Calculations on Zr4VFe5 (space group P4/mmm) with r2SCAN yield an interband part of Im ε(ω) at a photon energy of 0.5 eV of 70, an interband part of Im ε(ω) at a photon energy of 0.75 eV of 56, an interband part of Im ε(ω) at a photon energy of 1 eV of 44, an interband part of Im ε(ω) at a photon energy of 1.25 eV of 35, an interband part of Im ε(ω) at a photon energy of 1.5 eV of 27 and an interband part of Im ε(ω) at a photon energy of 2 eV of 22.

Calculations on Na3Hg2 (space group P42/mnm, tetragonal) with r2SCAN yield an avg. Bader vol. (Na) of 12.3 Å³ and an avg. Bader vol. (Hg) of 50.2 Å³.

With r2SCAN, we obtain for ordered Cs1.5Na0.5HgH4 (space group P-3m1, trigonal) an energy above the convex hull of 29 meV atom⁻¹, a cohesive energy E_c of 1.80 eV/atom, a ρ of 4.65 g/cm³ and a formation energy with SOC of -0.194 eV/atom.

Calculations on LaNiTeO6 (space group C2, monoclinic) with r2SCAN+U yield a La 5d orbital occupancy per atom of 1.0, a mean energy of the filled lanthanum 5d states measured from the valence band edge of -3.36 eV, a La 4f orbital occupancy per atom of 0.2, a mean energy of the filled lanthanum 4f states measured from the valence band edge of -2.22 eV, a Ni 3d orbital occupancy per atom of 8.0 and a mean energy of the filled nickel 3d states measured from the valence band edge of -3.34 eV.

Calculations on Ta5Ru6Cu (space group Immm, orthorhombic) with r2SCAN yield a wavelength of the dip in reflectivity of 660 nm and a reflectance R(λ_dip) of 51 %.

Calculations on Ba3Zn2Sn3 (space group Cmcm, orthorhombic) with r2SCAN yield a ΔH_f of -0.61 eV/atom.

With r2SCAN+rVV10, we obtain for SrCaZnSbAs (space group Cmc21, orthorhombic) an electron DOS effective mass of 0.48 m_0, a N_c at 300 K of 8.3e+18 cm⁻³, a splitting between the lowest and second-lowest conduction bands of 1.31 eV, an effective mass of a hole (m*_h) of 0.33 m_0, a hole DOS mass m_dh of 0.38 m_0 and an effective density of states in the valence band at 300 K of 5.8e+18 cm⁻³.

With r2SCAN, we obtain for Pa2BeSi3 (space group Pmm2, orthorhombic) a ΔH_f of -0.52 eV/atom.

Calculations on cubic KCdF3 (space group Pm-3m, cubic) with r2SCAN yield an avg. Bader vol. (K) of 21.4 Å³, an avg. Bader vol. (Cd) of 13.6 Å³ and an avg. Bader vol. (F) of 16.5 Å³.

With r2SCAN, we obtain for K3DyV2O8 (space group P-3m1, trigonal) a principal component of the electric field gradient at the vanadium site of -2.79 ×10²¹ V/m², a vanadium electric field gradient (EFG) asymmetry parameter of 0.00, a magnitude of C_Q(V) of 3.51 MHz and a highest NQR transition frequency for V of 0.752 MHz.

With r2SCAN+rVV10 shifted to the HSE06 gap, we obtain for KPuGeS3 (space group P21/m, monoclinic) a refractive index (589 nm, 26° from c) of 2.33, a n (λ = 589 nm, E at 42° to a) of 2.65 and a n_b(589 nm) of 3.15.

With r2SCAN, we obtain for Rb2CeAc2O6 (space group C2/m, monoclinic) an energy above the convex hull of 67 meV atom⁻¹, a cohesive energy E_c of 5.66 eV/atom, a ρ of 5.85 g/cm³ and a formation energy with SOC of -2.969 eV/atom.